| Crystal | Space group | Method | Result |
|---|---|---|---|
| CoCu | R-3m | r2SCAN | mean Bader charge (Co) 0.03 e; mean Bader charge (Cu) -0.03 e |
| LiZrSbS4 | #74 | r2SCAN | mean Bader charge (Li) 0.90 e; mean Bader charge (Zr) 2.19 e; mean Bader charge (Sb) 1.37 e; mean Bader charge (S) -1.11 e |
| titanium gallium silicide (Ti2GaSi3) | #38 | r2SCAN | mean Bader charge (Ti) 1.26 e; mean Bader charge (Ga) -0.20 e; mean Bader charge (Si) -0.77 e |
| LaCeBr5 | P21/m | r2SCAN+U | mean Bader charge (La) 1.83 e; mean Bader charge (Ce) 1.71 e; mean Bader charge (Br) -0.71 e |
| yttrium silver germanide (Y2AgGe2) | #12 | r2SCAN | mean Bader charge (Y) 1.57 e; mean Bader charge (Ag) -0.60 e; mean Bader charge (Ge) -1.27 e |
| hafnium zirconium nitride (Hf4ZrN4) | #87 | r2SCAN | mean Bader charge (Hf) 1.72 e; mean Bader charge (Zr) 1.19 e; mean Bader charge (N) -2.02 e |
| ZrPS | #71 | r2SCAN | mean Bader charge (Zr) 1.98 e; mean Bader charge (P) -0.88 e; mean Bader charge (S) -1.10 e |
| Cu5AlSi2 | Pbam | r2SCAN | mean Bader charge (Cu) -0.17 e; mean Bader charge (Al) 1.82 e; mean Bader charge (Si) -0.48 e |
| Sr2Al7Ge | P4mm | r2SCAN | mean Bader charge (Sr) 1.35 e; mean Bader charge (Al) -0.06 e; mean Bader charge (Ge) -2.25 e |
| calcium cobalt boride (CaCo2B2) | #70 | r2SCAN | mean Bader charge (Ca) 1.41 e; mean Bader charge (Co) -0.24 e; mean Bader charge (B) -0.46 e |
| Zr2CoAl3 | P63/mmc | r2SCAN | mean Bader charge (Zr) 1.12 e; mean Bader charge (Co) -2.04 e; mean Bader charge (Al) -0.07 e |
| LaNi2GeP | #129 | r2SCAN | mean Bader charge (La) 1.54 e; mean Bader charge (Ni) -0.21 e; mean Bader charge (Ge) -0.22 e; mean Bader charge (P) -0.91 e |
| rubidium technetium fluoride (RbTcF5) | #15 | r2SCAN | mean Bader charge (Rb) 0.94 e; mean Bader charge (Tc) 2.42 e; mean Bader charge (F) -0.67 e |
| Ca2Zn3Ga | Cm | r2SCAN | mean Bader charge (Ca) 1.36 e; mean Bader charge (Zn) -0.62 e; mean Bader charge (Ga) -0.85 e |
| NiMn3Sn2(PO4)6 | P1 | r2SCAN+U | mean Bader charge (Ni) 1.46 e; mean Bader charge (Mn) 1.84 e; mean Bader charge (Sn) 2.67 e; mean Bader charge (P) 3.89 e; mean Bader charge (O) -1.49 e |
| Tc3Te4Cl | #2 | r2SCAN+rVV10 | mean Bader charge (Tc) 0.37 e; mean Bader charge (Te) -0.13 e; mean Bader charge (Cl) -0.60 e |
| K5La4Si4O16F | #82 | r2SCAN | mean Bader charge (K) 0.84 e; mean Bader charge (La) 2.24 e; mean Bader charge (Si) 3.29 e; mean Bader charge (O) -1.59 e; mean Bader charge (F) -0.85 e |
| La3Cu2Zn3 | Cmcm | r2SCAN | mean Bader charge (La) 1.20 e; mean Bader charge (Cu) -0.77 e; mean Bader charge (Zn) -0.69 e |
| Sc-Ni-Cu compound ScNi2Cu | #139 | r2SCAN | mean Bader charge (Sc) 1.51 e; mean Bader charge (Ni) -0.58 e; mean Bader charge (Cu) -0.35 e |
| V3O7(OH) | #11 | r2SCAN+rVV10 | mean Bader charge (V) 2.31 e; mean Bader charge (O) -0.95 e; mean Bader charge (H) 0.65 e |
| potassium strontium iodide (K6SrI8) | #225 | r2SCAN+rVV10 | mean Bader charge (K) 0.83 e; mean Bader charge (Sr) 1.54 e; mean Bader charge (I) -0.81 e |
| sodium silver yttrium bromide (Na2AgYBr6) | #146 | r2SCAN+rVV10 | mean Bader charge (Na) 0.87 e; mean Bader charge (Ag) 0.56 e; mean Bader charge (Y) 2.09 e; mean Bader charge (Br) -0.73 e |
| Ni2SnP | Pnma | r2SCAN | mean Bader charge (Ni) -0.06 e; mean Bader charge (Sn) 0.43 e; mean Bader charge (P) -0.31 e |
| GdMoO4Cl | C2/m | r2SCAN | mean Bader charge (Gd) 2.25 e; mean Bader charge (Mo) 2.77 e; mean Bader charge (O) -1.07 e; mean Bader charge (Cl) -0.73 e |